Simulation summary

indium zinc oxide (amorphous, 2 In per 1 Zn), O atom (bonded to 4 In at 2.11 to 2.28 Å) (the higher in coupling of 2 such), quenched, defect-free, sample ID 4; LAK on r2SCAN geometries (remark: such values missed their lab check; a learned potential made the glass); NQCC C_Q for ¹⁷O: 1.81 MHz